At the r²SCAN level, Pt4Zn5Ga2 in P2/m shows an ε_2 at 0.5 eV excluding the intraband (Drude) term of 72, an ε_2 at 0.75 eV excluding the intraband (Drude) term of 39, an ε_2 at 1 eV excluding the intraband (Drude) term of 29, an ε_2 at 1.25 eV excluding the intraband (Drude) term of 25, an ε_2 at 1.5 eV excluding the intraband (Drude) term of 16 and an ε_2 at 2 eV excluding the intraband (Drude) term of 9.5. According to r²SCAN, Hf2AgC in Cmcm has an ε_2 at 0.5 eV excluding the intraband (Drude) term of 47, an ε_2 at 0.75 eV excluding the intraband (Drude) term of 38, an ε_2 at 1 eV excluding the intraband (Drude) term of 29, an ε_2 at 1.25 eV excluding the intraband (Drude) term of 23, an ε_2 at 1.5 eV excluding the intraband (Drude) term of 19 and an ε_2 at 2 eV excluding the intraband (Drude) term of 18. According to r²SCAN, La2RhPt3Ga4 in P-4m2, no. 115 has an ε_2 at 0.5 eV excluding the intraband (Drude) term of 60, an ε_2 at 0.75 eV excluding the intraband (Drude) term of 58, an ε_2 at 1 eV excluding the intraband (Drude) term of 45, an ε_2 at 1.25 eV excluding the intraband (Drude) term of 29, an ε_2 at 1.5 eV excluding the intraband (Drude) term of 20 and an ε_2 at 2 eV excluding the intraband (Drude) term of 14. According to r²SCAN, Mg2Pd3Ag3 in Pmmm, no. 47 has an ε_2 at 3 eV excluding the intraband (Drude) term of 7.9 and an ε_2 at 5 eV excluding the intraband (Drude) term of 4.1. According to r²SCAN, MgZr3N4 in I4/mmm, no. 139 has an ε_2 at 0.5 eV excluding the intraband (Drude) term of 1.2, an ε_2 at 0.75 eV excluding the intraband (Drude) term of 0.44, an ε_2 at 1 eV excluding the intraband (Drude) term of 0.28, an ε_2 at 1.25 eV excluding the intraband (Drude) term of 0.44, an ε_2 at 1.5 eV excluding the intraband (Drude) term of 12 and an ε_2 at 2 eV excluding the intraband (Drude) term of 5.0. According to r²SCAN, MnNiCu2 in I-4m2, no. 119 has an ε_2 at 0.5 eV excluding the intraband (Drude) term of 5.9, an ε_2 at 0.75 eV excluding the intraband (Drude) term of 4.9, an ε_2 at 1 eV excluding the intraband (Drude) term of 17, an ε_2 at 1.25 eV excluding the intraband (Drude) term of 28, an ε_2 at 1.5 eV excluding the intraband (Drude) term of 23 and an ε_2 at 2 eV excluding the intraband (Drude) term of 18. At the r²SCAN level, Cu2Sb-type MnAlGe shows an ε_2 at 0.5 eV excluding the intraband (Drude) term of 21, an ε_2 at 0.75 eV excluding the intraband (Drude) term of 23, an ε_2 at 1 eV excluding the intraband (Drude) term of 18, an ε_2 at 1.25 eV excluding the intraband (Drude) term of 21, an ε_2 at 1.5 eV excluding the intraband (Drude) term of 22 and an ε_2 at 2 eV excluding the intraband (Drude) term of 16. At the r²SCAN level, TiRuRhSb in I-4m2, no. 119 shows an ε_2 at 0.5 eV excluding the intraband (Drude) term of 56, an ε_2 at 0.75 eV excluding the intraband (Drude) term of 30, an ε_2 at 1 eV excluding the intraband (Drude) term of 19, an ε_2 at 1.25 eV excluding the intraband (Drude) term of 26, an ε_2 at 1.5 eV excluding the intraband (Drude) term of 20 and an ε_2 at 2 eV excluding the intraband (Drude) term of 25. At the r²SCAN level, SrMg2In3 in P63/mmc shows an ε_2 at 0.5 eV excluding the intraband (Drude) term of 101, an ε_2 at 0.75 eV excluding the intraband (Drude) term of 85, an ε_2 at 1 eV excluding the intraband (Drude) term of 77, an ε_2 at 1.25 eV excluding the intraband (Drude) term of 48, an ε_2 at 1.5 eV excluding the intraband (Drude) term of 36 and an ε_2 at 2 eV excluding the intraband (Drude) term of 18. According to r²SCAN, Zr2MnPd in P4/mmm, no. 123 has an ε_2 at 0.5 eV excluding the intraband (Drude) term of 53, an ε_2 at 0.75 eV excluding the intraband (Drude) term of 35, an ε_2 at 1 eV excluding the intraband (Drude) term of 32, an ε_2 at 1.25 eV excluding the intraband (Drude) term of 26, an ε_2 at 1.5 eV excluding the intraband (Drude) term of 27 and an ε_2 at 2 eV excluding the intraband (Drude) term of 19. According to r²SCAN, Mn6RuPt in P4/mmm has an ε_2 at 3 eV excluding the intraband (Drude) term of 15 and an ε_2 at 5 eV excluding the intraband (Drude) term of 8.6. According to r²SCAN, Y5PdS4 in C2/m, no. 12 has an ε_2 at 3 eV excluding the intraband (Drude) term of 3.5 and an ε_2 at 5 eV excluding the intraband (Drude) term of 5.4. At the r²SCAN level, ZrTi3As4 in P3m1, no. 156 shows an ε_2 at 3 eV excluding the intraband (Drude) term of 13 and an ε_2 at 5 eV excluding the intraband (Drude) term of 8.9. At the r²SCAN level, ScRhGe in P-62m, no. 189 shows an ε_2 at 3 eV excluding the intraband (Drude) term of 18 and an ε_2 at 5 eV excluding the intraband (Drude) term of 8.4. According to r²SCAN, TmNi2Ge2 in I4/mmm has an ε_2 at 0.5 eV excluding the intraband (Drude) term of 53, an ε_2 at 0.75 eV excluding the intraband (Drude) term of 33, an ε_2 at 1 eV excluding the intraband (Drude) term of 22, an ε_2 at 1.25 eV excluding the intraband (Drude) term of 13, an ε_2 at 1.5 eV excluding the intraband (Drude) term of 11 and an ε_2 at 2 eV excluding the intraband (Drude) term of 9.5. At the r²SCAN level, CaLaZnAl in F-43m, no. 216 shows an ε_2 at 3 eV excluding the intraband (Drude) term of 5.8 and an ε_2 at 5 eV excluding the intraband (Drude) term of 4.1. At the r²SCAN level, LaCu2As2 in P4/nmm, no. 129 shows an ε_2 at 0.5 eV excluding the intraband (Drude) term of 22, an ε_2 at 0.75 eV excluding the intraband (Drude) term of 14, an ε_2 at 1 eV excluding the intraband (Drude) term of 13, an ε_2 at 1.25 eV excluding the intraband (Drude) term of 14, an ε_2 at 1.5 eV excluding the intraband (Drude) term of 14 and an ε_2 at 2 eV excluding the intraband (Drude) term of 22. At the r²SCAN level, Ag4Au3Zn in C2/m, no. 12 shows an ε_2 at 3 eV excluding the intraband (Drude) term of 4.1 and an ε_2 at 5 eV excluding the intraband (Drude) term of 4.3. According to r²SCAN, CoAsTe in P21/c, no. 14 has an ε_2 at 3 eV excluding the intraband (Drude) term of 24 and an ε_2 at 5 eV excluding the intraband (Drude) term of 9.6. According to r²SCAN, Ba2Sr3Ge3Si4 in P-62m, no. 189 has an ε_2 at 3 eV excluding the intraband (Drude) term of 17 and an ε_2 at 5 eV excluding the intraband (Drude) term of 7.3. At the r²SCAN level, YRh4CuGa2 in P4/mmm, no. 123 shows an ε_2 at 0.5 eV excluding the intraband (Drude) term of 33, an ε_2 at 0.75 eV excluding the intraband (Drude) term of 28, an ε_2 at 1 eV excluding the intraband (Drude) term of 23, an ε_2 at 1.25 eV excluding the intraband (Drude) term of 23, an ε_2 at 1.5 eV excluding the intraband (Drude) term of 23 and an ε_2 at 2 eV excluding the intraband (Drude) term of 22. According to r²SCAN, YSc2Zn6 in P6/mmm, no. 191 has an ε_2 at 0.5 eV excluding the intraband (Drude) term of 36, an ε_2 at 0.75 eV excluding the intraband (Drude) term of 35, an ε_2 at 1 eV excluding the intraband (Drude) term of 17, an ε_2 at 1.25 eV excluding the intraband (Drude) term of 21, an ε_2 at 1.5 eV excluding the intraband (Drude) term of 18 and an ε_2 at 2 eV excluding the intraband (Drude) term of 11. According to r²SCAN, La2PdCu3Sb4 in P-4m2 has an ε_2 at 0.5 eV excluding the intraband (Drude) term of 30, an ε_2 at 0.75 eV excluding the intraband (Drude) term of 27, an ε_2 at 1 eV excluding the intraband (Drude) term of 22, an ε_2 at 1.25 eV excluding the intraband (Drude) term of 21, an ε_2 at 1.5 eV excluding the intraband (Drude) term of 26 and an ε_2 at 2 eV excluding the intraband (Drude) term of 21. According to r²SCAN, Sc5MgAu6 in Immm, no. 71 has an ε_2 at 3 eV excluding the intraband (Drude) term of 7.7 and an ε_2 at 5 eV excluding the intraband (Drude) term of 8.7.